First-principles data

crystal, symmetry, case, functional, remark, surface energy per unit area [J/m^2]
Ta5Mo4Pt, P4/mmm, "(101) surface, 6.3 Å film", HSE06, doubtful: it includes the strain energy of another functional's geometry, 3.29